DFT results

## m-HfO<sub>2</sub>, W<sub>Hf</sub>–Sc<sub>Hf</sub>, charge +2, spin 1/2, about C1 symmetry, nucleus: W with 7 O at 1.85 to 2.25 Å, part of the defect, 3.66 Å from the atom with the most spin
DD-PBE0 on HSE06 geometries results
remark: transition-metal guests' couplings missed their lab check; the isotropic part lacks core polarization
dipolar hyperfine constant T(¹⁸³W) (A∥ = A<sub>iso</sub> + 2T): 0.13 MHz

## AbBcBbA BcCaCcB-stacked bilayer MoSi<sub>2</sub>N<sub>4</sub> with parallel layer orientation, layers pressed together at 1 GPa, registry given from bottom to top, anions as capital letters
HSE06 on r2SCAN+rVV10 geometries results
remark: not checked against measurements
interlayer electrostatic potential difference (top minus bottom, averaged over each layer's atoms): 151.0 mV

## InN (P63mc) with Te on 6.25% of the N sites (2.0×10²¹ cm⁻³), periodic array of neutral dopants, at the undoped r2SCAN lattice, no spin-orbit coupling
HSE06 on r2SCAN geometries results
remark: not checked against measurements
electron–dopant scattering potential (rms matrix element × cell volume) for states 0.55 Å⁻¹ apart and 1.44 eV from the band edge: 89 eV Å³

## the reaction AlF2I* → AlF2* + I* on Al-terminated NiAl(100)
r2SCAN+rVV10//rev-vdW-DF2 results
remark: this method puts whole depositions too far uphill
reaction energy relative to isolated adsorbed species, without coadsorbate interactions: -0.12 eV

## Ru(0001) surface with a 1/4 ML p(2×2) oxygen adlayer in hcp hollow sites, surface O atom (bonded to 3 Ru, and to Hf of the adsorbate; 0.3 Å above the adsorbate-free surface's top heavy atom) beside reacted Hf(MeCp)2Me(OMe) (split into C13H17HfO (on O) and CH3 (on Ru)), surface concentration Γ = 0.57 nm⁻²
r2SCAN ΔSCF on r2SCAN+rVV10 geometries results
remark: its lab check passed, but had no case like this; other products may be lower
O 1s BE (vs. E<sub>F</sub>, one-point calibration to experiment): 530.49 eV

## aqueous H<sub>2</sub>O<sub>2</sub> oxidation, with HF participating, of the Si–Ge bond in a cluster mimicking SiGe (Si(GeH<sub>3</sub>)<sub>3</sub>-GeH<sub>3</sub>), +3 explicit H2O, [preassociated etchant] = 1 M, one-step oxidation
ωB97M-V/SMD//B3LYP-D4 results
remark: this method missed its lab check; ωB97M-V's barriers for Ge and SiGe are far above those from measured etch rates
in vacuo electronic energy contribution to the free energy of activation at 25 °C: 124.5 kJ mol⁻¹
continuum solvation term of the activation Gibbs energy ΔG‡ at 25 °C: -27.5 kJ mol⁻¹
zero-point energy contribution to the Gibbs free energy of activation at 25 °C: -4.0 kJ mol⁻¹
thermal enthalpy term ΔH‡_therm of the Gibbs energy of activation at 25 °C: 0.8 kJ mol⁻¹
contribution of the entropy of activation to ΔG‡ at 25 °C (−TΔS‡): 54.3 kJ mol⁻¹

## amorphous 1:2:1 indium-gallium-zinc oxide, In atom (bonded to 5 O; 2.85 Å from the defect) at an O vacancy (charge 0; the missing O was bonded to 1 In and 2 Ga; nearest metals Ga at 1.6 Å, Ga at 1.6 Å, In at 2.9 Å, Ga at 3.1 Å and Zn at 3.1 Å)
HSE06 on r2SCAN geometries results
remark: such values missed their lab check, which had only other elements; a learned potential made the glass
indium-115 quadrupolar coupling C_Q: 378 MHz

## amorphous InZnO_x (In/Zn = 1/1), O atom (neighbours Zn at 2.02 Å (which has 5 O), Zn at 2.05 Å (5 O), In at 2.23 Å (5 O), In at 2.31 Å (6 O); 2.51 Å from the defect) at an O vacancy with one H 2.0 Å away (charge -1; as H on metal; the missing O was bonded to 3 In and 1 Zn; the metals nearest to the vacant site are Zn at 1.5 Å, In at 2.0 Å, In at 2.3 Å, In at 2.8 Å and In at 3.0 Å)
r2SCAN meta-GGA results
remark: not checked against measurements; a learned potential made the glass; it may ionize in a larger cell; metals trap two of the electrons, and in HSE06 such forms are almost never as stable as charge +1; without the cell's charged background, about 0.2 eV higher per unit of positive charge; with the core hole its sign may differ
O 1s binding energy shift without final-state effects, relative to the O average in the defect-free film: -0.83 eV
change in the atom's initial-state O 1s binding energy on introducing the defect: -0.50 eV

## HCl-modified AlN(0001) (2.0 HCl adsorbed per nm², top Al initially 75% NH<sub>2</sub>-capped and 25% NH<sub>3</sub>-capped), surface area of 1.00 nm² per cell
r2SCAN+rVV10 results
remark: a rebuilt layer, which a real surface needn't reach; the polar slab has an unscreened field
mean Bader charge before modification of surface N bonded to 1 H of the added atoms: -2.49 e
final-state mean Bader charge of surface nitrogen bonded to 1 added H: -2.08 e
avg. N-Al back bond length, surface before modification, intact bonds, surface N with 1 added H: 1.887 Å
mean d(N–Al) of intact back bonds, post-modification, surface N with 1 added H: 1.892 Å

## Ge, Y<sub>Ge</sub> defect, charge state -1, Y relaxed off-center
HSE06 (partly with r2SCAN force constants) + T-matrix results
remark: not checked against measurements; from a small supercell, whose images affect the defect strongly; rough, as an atom is too loosely held to be harmonic
lowest resonant phonon-scattering frequency, sharp or broad, from the scattering phase shifts: 1.1 THz

## reaction HfCp2* + H* → Hf(Cp)* + CpH* on Si-terminated HfSi(210) (axes b < c < a)
harmonic transition-state theory on optB88-vdW//rev-vdW-DF2 results
remark: the same calculation in rev-vdW-DF2 missed its lab check on barriers; the saddle is only one stage's, and another may be higher; a lower path, on which other bonds change too, may exist; DFT didn't follow the whole path
log10 of the forward rate constant in site⁻¹ s⁻¹ at 200 °C and unit coverages: -1.5
log10 of the forward rate constant in site⁻¹ s⁻¹ at 300 °C and unit coverages: 1.2
log10 of the forward rate constant in site⁻¹ s⁻¹ at 400 °C and unit coverages: 3.1
300 °C reverse rate constant per site at unit coverages, log10(k/s⁻¹): 5.7

## germanium at the coincidence-lattice interface between Ru(0001) and the Ta-terminated (0001) face of WC-type TaN, 1 solute per 1.01 nm², 16:13 surface unit cell match, twist angle 13.9°, TaN strain 2.2% and 2.2%
r2SCAN meta-GGA results
remark: this method missed its lab check; an idealized interface, with no sites tried inside the TaN; the host has moments that may be an artifact; the conductor would break within itself first
change in ideal work of separation per segregant atom, Rice-Wang thermodynamic model, segregant on the Ru fracture surface (negative if embrittling): -1.02 eV
change in work of separation per area for cleavage that leaves the solute on ruthenium: -0.16 J/m²

## ZnO (P63mc) with Ge on 2.78% of the Zn sites (1.2×10²¹ cm⁻³), periodic array of neutral dopants, at the undoped r2SCAN lattice, site symmetry 3m, no spin-orbit coupling
TASK on r2SCAN geometries results
remark: the same calculation in HSE06 missed its lab check; another form is close in energy, and other methods may prefer it
electron optical mass: 0.548 m_e
unscreened free-carrier plasma energy: 2.43 eV

## bare Si0.5Ge0.5(100), with buckled dimers (p(2×2)), C atom (in C2H5; bonded to 2 H and C, and to Si of the surface) of reacted ZnEt2 (split into C2H5Zn (on Ge) and C2H5 (on Si)), coverage 0.82 per nm²
r2SCAN on r2SCAN+rVV10 geometries results
remark: one random arrangement of the alloy; other products may be lower
Bader charge on C in the ground state: -0.65 e
Bader atomic charge q(C) in the core-hole final state, hole charge counted: -1.35 e
Bader electrons gained by the adsorbate upon core-hole creation (overestimates the charge transfer): 0.24

## amorphous In-Ga-Zn oxide (In:Ga:Zn = 1:1:2), O atom (bonded to 1 In, 1 Ga and 1 Zn; 3.72 Å from the defect) at an O vacancy (charge 0; the missing O was bonded to 2 In and 1 Ga; nearest metals Ga at 1.5 Å, In at 1.7 Å, In at 2.2 Å, Ga at 3.3 Å and Ga at 3.5 Å)
r2SCAN meta-GGA results
remark: not checked against measurements; a learned potential made the glass; with the core hole its sign may differ
O 1s binding energy shift without final-state effects, relative to the O average in the defect-free film: -0.30 eV
change in the atom's initial-state O 1s binding energy on introducing the defect: -0.41 eV

## TaN [P-6m2], Pd migration by the vacancy mechanism, on N's site, paired with a vacancy of N
optB86b-vdW on r2SCAN geometries results
remark: the same calculation in r2SCAN missed its lab check
extrinsic diffusion activation energy (fixed vacancy concentration): 2.80 eV

## N_O centre near the interface of Al<sub>2</sub>O<sub>3</sub>-capped Al<sub>0.25</sub>Ga<sub>0.75</sub>N(0001), Al<sub>0.25</sub>Ga<sub>0.75</sub>N(000-1)/a-Al<sub>2</sub>O<sub>3</sub>, N face, interface 2, 1.7 Å into a-Al<sub>2</sub>O<sub>3</sub>, site coordinated by 3 Al
HSE06 hybrid DFT results
remark: one site in one model; shallow levels aren't counted; includes a wider rearrangement of the stack; the defect moves or rebonds away from this site
thermodynamically stable charge state for E<sub>F</sub> at the Al<sub>0.25</sub>Ga<sub>0.75</sub>N valence band maximum: 2 e
stable charge state at the CBM of Al<sub>0.25</sub>Ga<sub>0.75</sub>N: -1 e

## the CsCl-type RuAl(110) / 12.7 N atoms per nm² / CsCl-type RuAl(110) junction, listed from the bottom up, close-packed rows parallel
GGA-PBEsol results
remark: the same calculation in r2SCAN missed its lab check; an idealized interface; a lower structure may exist
smallest work of separation among the possible fracture planes: 3.23 J/m²

## NH2 adsorbed on bare Re(0001), coverage 0.95 per nm², intact
vdW-DF2 results
remark: the same calculation in r2SCAN+rVV10 missed its lab check
ΔE<sub>ads</sub> (negative means binding): -2.77 eV

## polar orthorhombic (Pca21) HfO<sub>2</sub> with Sc on 12.5% of the cation sites and W on 6.25% of the cation sites, no applied stress, one quasirandom Hf<sub>26</sub>Sc<sub>4</sub>W<sub>2</sub>O<sub>64</sub> supercell, single-domain homogeneous reversal, Pbcm-mediated, O crossing from one side of the cation planes to the other
r2SCAN+rVV10 results
remark: not checked against measurements
activation barrier for ferroelectric switching: 171.8 meV per formula unit
end-point energy difference of the switching path (final minus initial) at fixed dopant arrangement: -0.9 meV per formula unit
switched charge density along c divided by two (P<sub>s</sub>): 71.0 μC/cm²

## interstitial H in non-crystalline Ga-Zn oxide of metal ratio Ga:Zn = 2:1, simulation cell of 168 atoms, sample ID 7
DD-PBE0 + transition-state theory with r2SCAN prefactors results
remark: a learned potential made the glass; the activation energy is too high, to judge by measurements
trap-limited defect diffusivity at 100 °C as log10(D in cm²/s), E<sub>F</sub> at the CBM, trapping in charge state -1: -25.5
trap-limited defect diffusivity at 200 °C as log10(D in cm²/s), E<sub>F</sub> at the CBM, trapping in charge state -1: -20.7
trap-limited defect diffusivity at 300 °C as log10(D in cm²/s), E<sub>F</sub> at the CBM, trapping in charge state -1: -17.5
trap-limited defect diffusivity at 400 °C as log10(D in cm²/s), E<sub>F</sub> at the CBM, trapping in charge state -1: -15.3

## low-cristobalite SiO<sub>2</sub>(101) (single-silanol coverage: 4.9 nm⁻²), band of the torsion of OH bonded to Si (mixed with the bend of SeH bonded to Hf; one mode per cell) at the reacting site after the step O-HfCl3* + H2Se → O-HfCl2(SeH)* + HCl (earlier: HfCl4 binds at O-H and loses Cl as HCl), in-plane cell area of 1.6 nm²
r2SCAN+rVV10 results
remark: such values missed their lab check in r2SCAN+rVV10; the product may have lower forms; less sure, as it couples to atoms that were held
harmonic vibrational wavenumber ν̃: 596 1/cm
harmonic band position after H → D exchange: 427 1/cm

## polar Pca2₁ phase of HfO<sub>2</sub> with 6.25 cat.% In and compensating vacancies on 1.56% of O sites, (001) layer under equibiaxial strain of 0%, one Hf<sub>30</sub>In<sub>2</sub>O<sub>63</sub> special quasi-random cell, domain-wall-free polarization reversal through the tetragonal phase
r2SCAN meta-GGA results
remark: not checked against measurements
end-point energy difference of the switching path (final minus initial) at fixed dopant arrangement: -1.2 meV per formula unit
switched charge density along c divided by two (P<sub>s</sub>): 48.5 μC/cm²

## amorphous Al<sub>2</sub>O<sub>3</sub> (bare surface), etch step (*Br)(*O)(*OH)2AlBr2 → the surface without it + AlBr3(g) (AlBr3 leaving; once the site has reacted with 3 HBr), at the Al that starts bonded to O at 1.86, O at 1.92, O at 1.96, Br at 2.42, Br at 2.60 and Br at 2.65 Å, whose 1.92 Å bond breaks, whose 1.86 Å bond breaks, whose 1.96 Å bond breaks, 1.11 nm² cell
HSE06-D3(BJ)//r2SCAN+rVV10 results
remark: not checked against measurements; one patch of a glass that a learned potential made; the products lie above the transition state; the saddle covers only part of the step; the saddle may be that of another motion
activation energy E<sub>a</sub>: 1.10 eV
overall activation barrier including desorption (largest uphill energy difference from any state to a later one): 2.94 eV

## amorphous 2:3:1 indium-gallium-zinc oxide, O atom (neighbours Ga at 1.86 Å (which has 4 O), Zn at 2.15 Å (5 O), In at 2.19 Å (5 O), In at 2.23 Å (6 O); 3.33 Å from the defect) at an O vacancy (charge 0; the missing O was bonded to 2 In and 2 Ga; nearest metals Ga at 1.7 Å, In at 1.9 Å, Ga at 2.6 Å, In at 2.7 Å and Ga at 3.6 Å)
r2SCAN meta-GGA results
remark: such values missed their lab check; a learned potential made the glass
¹⁷O quadrupolar coupling constant C_Q: -2.87 MHz
electric-field-gradient (EFG) asymmetry η: 0.37

## the aqueous cleavage of the Si-Ge bond of SiH-Ge at a corner of a ten-atom cage cut from silicon and capped with H, as on a (111) face, with Si elsewhere (a cluster model of SiGe) by HF2⁻, 3 further explicit waters, etchant at 1 mol/L, associative path
LC-ωPBE-D3(BJ)/SMD//B3LYP-D4 results
remark: this method missed its lab check; the change with temperature is unreliable; rough, as its top isn't a saddle; ωB97M-V's barriers for Ge and SiGe are far above those from measured etch rates
log₁₀(k<sub>TST</sub>/s⁻¹) per bond (80 °C, [etchant] = 1 M): -6.1

## Ga_Co in CoSi<sub>2</sub>(110) (Co/Si-terminated, site depth 1.9 Å)
r2SCAN+rVV10 on rescaled rev-vdW-DF2 geometries results
remark: the same calculation in rev-vdW-DF2 missed its lab check on pure metals; metastable, as a structure with a displaced host atom lies lower
E<sub>sub</sub> (Ga from GaH<sub>3</sub>(g) − 3/2 H<sub>2</sub>(g), Co to FM bulk Co): 0.52 eV
seg. energy (ref. like site at depth 3.8 Å, negative favors this site): -0.15 eV

## GaAs, Ta<sub>i</sub> defect, net magnetization 3 μB (q = +2), 2 μB (q = +1)
DD-r2SCAN results
(2+/+) double donor level above the valence band: 0.88 eV
(2+/+) double donor level below the conduction band: 0.47 eV

## the reaction SiH3N(CH3)2* → SiH2N(CH3)2* + H* on Si-terminated C54-TiSi2(111) precovered with 4.4 CH3CH(CH3)O per nm², 1.36 nm² cell
harmonic transition-state theory on rev-vdW-DF2 results
remark: this method missed its lab check on clean surfaces' barriers; the surface itself rearranges; the layer rearranges into a lower form than its reference; an adsorbed state may be short-lived; it may split as it lands; the layer has a lower arrangement that the search missed; counts from the reactant's rearranged layer; the top may be too high, as its layer is in a higher form than the reactant's; the search may have missed a lower arrangement of the layer; may be too fast, as any rise to the separated fragments isn't counted
200 °C forward rate constant, log10(k/s⁻¹): -6.7
300 °C forward rate constant, log10(k/s⁻¹): -3.7
400 °C forward rate constant, log10(k/s⁻¹): -1.6

## elementary step SiCl<sub>4</sub>* → SiCl<sub>3</sub>* + Cl* on CoSi(100) (Co/Si termination) precovered with 6.8 Cl nm⁻², in-plane cell area 1.17 nm²
RPBE//rev-vdW-DF2 results
remark: the surface itself rearranges; the layer rearranges into a higher form than its reference, and a lower one may exist; DFT didn't follow the whole path
energy of the activated complex relative to the reactant in the gas phase: 3.57 eV

## ZnTe, V<sub>Te</sub>–P<sub>Te</sub>, charge-state-specific ground-state geometry
r2SCAN meta-GGA results
remark: not checked against measurements
algebraically smallest eigenvalue of P<sub>ij</sub>, the elastic dipole tensor, in the +1 charge state with E<sub>F</sub> at the valence-band edge (positive if the crystal expands): 1.2 eV
intermediate principal value of the elastic dipole tensor (positive = expansive) for charge state +1, Fermi level at the VBM: 1.2 eV
maximum eigenvalue of the elastic dipole tensor P<sub>ij</sub> for q = +1 and E<sub>F</sub> = E<sub>VBM</sub> (positive = expansive): 2.4 eV

## reactant complex of the gas-phase oxidative addition Rh(EtCp) + H2O → RhH(EtCp)(OH), spin multiplicity 3
r2SCAN-D4//ωB97X-D3(BJ) results
remark: not checked against measurements
H<sub>rel</sub> (298 K, separated reactants as zero): -69.3 kJ mol⁻¹